DFT results

- tetragonal HfTiV4H8 (space group I-4): LAK (remark: doubtful: it includes the strain energy of another functional's geometry) formation energy from the elements -0.30 eV atom⁻¹
- hexagonal Ca4Sb2Se (space group P-6m2): PET-OMat-S (machine-learned potential) formation energy from the elements -1.16 eV atom⁻¹
- Sn2SiGeO8 (space group P1): DFT-PBEsol formation energy from the elements -1.76 eV atom⁻¹
- tetragonal ordered PtGe0.5Si0.5 (space group P4mm): DFT-PBE (remark: doubtful: it includes the strain energy of another functional's geometry) formation energy from the elements -0.46 eV atom⁻¹
- orthorhombic ordered Ta0.5Nb0.5P (space group Imm2): DFT-r2SCAN formation energy from the elements -1.07 eV atom⁻¹
- rhombohedral PbHgTe2 (space group R3m), freestanding sheet, number of layers: 1: SCAN (remark: doubtful: it includes the strain energy of another functional's geometry) formation energy from the elements -0.11 eV atom⁻¹
- CsSnI2Br perovskite (space group P4/mmm): rSCAN formation energy from the elements -1.24 eV atom⁻¹
- hexagonal BaGa5 (space group P6/mmm): DFT (LDA) formation energy from the elements -0.34 eV atom⁻¹
- Hf2Se3S, sheet: TPSS (remark: doubtful: it includes the strain energy of another functional's geometry) formation energy from the elements -1.45 eV atom⁻¹
- orthorhombic Sr2Ni2SiGe (space group Pmm2): DFT-PBE (remark: doubtful: it includes the strain energy of another functional's geometry) formation energy from the elements -0.40 eV atom⁻¹
- CdO (space group Fm-3m): r2SCAN+D3(BJ) (remark: doubtful: it includes the strain energy of another functional's geometry) formation energy from the elements -1.29 eV atom⁻¹ [observed: formation enthalpy = -258.2 kJ/mol, or -1.338 eV/atom (fcc, 298 K)]
- cubic LaAu2Sn (space group Fm-3m): DFT-PBE formation energy from the elements -0.73 eV atom⁻¹
- trigonal lithium gallium sulfide (LiGaS2) (space group P3m1): PET-MAD-S 1.6 (machine-learned potential) formation energy from the elements -1.09 eV atom⁻¹
- monoclinic HfTiCo3GeSi3 (space group Pm): MACE-MPA-0 (machine-learned potential) (remark: doubtful: it relaxed to a cell whose proportions differ from the given one's by over 8%) formation energy from the elements -0.49 eV atom⁻¹
- rhombohedral ZnCdSiGeO6 (space group R3): RPBE (remark: doubtful: it includes the strain energy of another functional's geometry) formation energy from the elements -1.39 eV atom⁻¹
- Zn6P3BrCl2 (space group P31m): PBEsol+D3(BJ) formation energy from the elements -0.26 eV atom⁻¹